Simulation summary

- Q³ α-cristobalite SiO2(101) surface (4.9 SiOH nm⁻²), band of the bend of CH bonded to two C and Ru (mixed with the C-C stretch of CH bonded to two C and Ru; umbrella of CH3 bonded to C; the highest in wavenumber of 5 such; 2 modes per cell) at the reacting site after the step O-H* + Ru(EtCp)(dmpd) → O-Ru(EtCp)* + Hdmpd (dmpd = 2,4-dimethylpentadienyl), A_cell = 1.6 nm²: r2SCAN+rVV10 (remark: not checked against measurements; the product may have lower forms) out-of-plane IR intensity per cell 2.2 km/mol
- otherwise H-covered Si(001)-2×1, band of the antisymmetric C-H stretch of CH3 bonded to Si (2 modes per cell) at the reacting site after the step SiH3CH3(g) → SiH2CH3* + H* (at the two atoms of one dimer (bare Ge and bare Ge)), 2.4 nm² cell: rev-vdW-DF2 (remark: not checked against measurements; the product may have lower forms) out-of-plane IR intensity per cell 3.0 km/mol